Compound & Symmetry & System & Method & Theoretical band gap [eV] \\
\hline
CdHfO3 (cadmium hafnate) & Cmcm, #63 & - & DD-r2SCANH & 5.00 \\
Ga2Se2Te & R-3m, #166 & +0.5% biaxial strain in the (0001) plane & rVV10 & 0.00 \\